Calculated properties

Crystal & Symmetry & System & Functional & Remark & Result \\
\hline
ε-TiO & - & - & rev-vdW-DF2 & not checked against measurements & harmonic ΔG of formation from Ti(s) + O$_{2}$(g) at 200 °C and 1 bar O$_{2}$ -2.491 eV atom⁻¹; harmonic ΔG of formation from Ti(s) + O$_{2}$(g) at 300 °C and 1 bar O$_{2}$ -2.438 eV atom⁻¹; harmonic ΔG of formation from Ti(s) + O$_{2}$(g) at 400 °C and 1 bar O$_{2}$ -2.386 eV atom⁻¹ \\
α-cristobalite SiO2(101) with 4.9 single silanols per nm² & - & O atom (in C7H19HfN2O; bonded to C and Hf; accepting an H bond from O) of the adsorbed product of the step O-Hf(NEtMe)3* + MeOH → O-Hf(NEtMe)2(OMe)* + HNEtMe (earlier: Hf(NEtMe)4 binds at O-H and loses NEtMe as HNEtMe), coverage 0.61 per nm² & r2SCAN ΔSCF on r2SCAN+rVV10 geometries & its lab check passed, but had no case like this; the product may have lower forms & O 1s binding energy (referenced to the vacuum level of the adsorbate-free surface, calibrated to one measured line) 536.79 eV; E$_{B}$(O 1s) − E$_{B}$(substrate O 1s) -1.18 eV; initial-state component of the O 1s binding energy shift with respect to the substrate line -0.63 eV; core-hole screening contribution to the O 1s BE shift relative to the substrate signal -0.55 eV \\
pristine C54 TiSi$_{2}$(001) & - & surface Ti atom (bonded to 7 Si, and to O of the adsorbate; level with the adsorbate-free surface's top heavy atom; one of 2 alike) beside reacted H2O2 (split into OH (on Ti) and OH (on Si and Ti)), coverage 0.64 per nm² & RPBE ΔSCF on r2SCAN+rVV10 geometries & its lab check passed, but had no case like this; the thin slab distorts; the surface is metastable, as it has a lower form; other products may be lower & E$_{B}$(Ti 2p3/2) − E$_{B}$(substrate Ti 2p3/2) 0.66 eV \\
Mo(PF$_{3}$)$_{5}$(ads) → Mo(PF$_{3}$)$_{4}$(ads) + PF$_{3}$(ads) on Si-terminated t-MoSi$_{2}$(112) & - & - & rev-vdW-DF2 & this method missed its lab check & E$_{a}$ from the adsorbed reactant 1.31 eV \\
clean ruthenium (0001) surface & - & reaction SiH(NMe2)3 → Si(NMe2)3* + H* (SiH(NMe2)3 = tris(dimethylamino)silane) at a full inhibitor layer of (dimethylamino)trimethylsilane (bound by SiMe3(NMe2) → SiC5H14N* + ½ H2; 1.9 per nm²), 1.57 nm² cell, gas at 10 Pa & transition-state theory on rev-vdW-DF2//r2SCAN+rVV10 & not checked against measurements; from a constrained structure, not a true saddle; the inhibitors move aside, over an unknown barrier; the top may be a constrained point on the way into the layer; with estimated vibrations & Arrhenius activation energy E$_{a}$ with the adsorbed state as initial state, T = 250 °C 0.85 eV; log10(k/s⁻¹) from the adsorbed state at 250 °C 3.9; lg(k$_{rev}$/s⁻¹), T = 250 °C 1.7; log10 of the reactive sticking coefficient at 250 °C -10.7 \\
aqueous cleavage of the Si-Si bond of Si(SiH3)(CH3)(OH)-SiH3 (a cluster model of silicon with carbon) by OH⁻ & - & 3 further explicit waters, etchant at 1 mol/L, associative path & ωB97M-V/C-PCM//B3LYP-D4 & this method missed its lab check & free energy of the pre-reaction complex with respect to the isolated reactants at 25 °C -10.9 kJ/mol; Gibbs free energy of the first transition state (Si-O bond formation and H transfer) relative to the separated reactants at 25 °C 41.9 kJ/mol; G$_{rel}$ of the 1st intermediate (adduct, T = 25 °C, referenced to separated reactants) 27.6 kJ/mol; ΔG‡ of TS2 (Si–Si scission, 25 °C) measured from the separated reactants 39.7 kJ/mol; free energy of intermediate 2, with the bond cleaved and a new group on the centre, relative to the isolated reactants at 25 °C -21.3 kJ/mol; free energy of the third activated complex (H transfer) relative to the sum of the individual reactant free energies at 25 °C -11.4 kJ/mol \\
MgAl2O4 spinel & Fd-3m & interstitial As, with the pure elements as reservoirs & r2SCAN with HSE06 band edges & a lower state may be missing; not checked against measurements & defect formation energy at mid-gap 8.54 eV; energetically most favorable charge state, Fermi level halfway between VBM and CBM 2 e \\
reaction cyclo[CCCHCHCH]* → CCHCHCHC* on Al-terminated γ-TiAl(110) & - & - & optB88-vdW//rev-vdW-DF2 & the same calculation in rev-vdW-DF2 missed its lab check & E$_{a}$ from the adsorbed reactant 0.22 eV \\
ZrO$_{2}$ with the monoclinic P21/c structure and dual cation substitution by Ga (12.5%) and Ta (12.5%) & - & stress-free, one quasi-random Zr24Ga4Ta4O64 cell & r²SCAN & not checked against measurements & mean electronic dielectric constant 4.87 \\
O loss from adsorbed MoO(NH)(OH)Cl$_{2}$ to give Mo(NH)(OH)Cl$_{2}$* and O* on β-Mo$_{2}$N(001) with Mo/N termination & - & - & harmonic transition-state theory on optB88-vdW//rev-vdW-DF2 & the same calculation in rev-vdW-DF2 missed its lab check on barriers; the program warned about an electronic state & common logarithm of the rate constant of the back reaction in s⁻¹ per site, at 300 °C and unit coverages 0.0 \\
YAG (Al$_{5}$Y$_{3}$O$_{12}$) & - & Y-site C (C$_{\mathrm{Y}}$) & HSE06 & the carriers may be the host's own; a charge may not be stable; this method missed its lab check & lowest thermodynamically stable charge state -3 e \\
Br-exchanged Si(110):H (one H per top Si atom) with 9.6 H per nm² converted to Br & - & 1.25 nm² cell & r2SCAN+rVV10 & a rebuilt layer, which a real surface needn't reach; this method missed its lab check on level shifts & surface-modification-induced change in vacuum level relative to the electrostatic potential at the slab center 1.00 eV \\